Computed values

Compound & Space group & Functional & Volume [Å³ per atom] \\
\hline
Au6LiAgZn4 & I4/mmm & AM05 & 16 \\
MgZn3SSe3 & P3m1 & r²SCAN & 23 \\